Calculated properties

CoPt5 (P4/mmm) | BEEF-vdW | magnetization M 0.58 μB/atom
barium hexafluororhodate(IV) (R-3m, No. 166) | GGA-PBEsol | magnetization M 0.12 μB/atom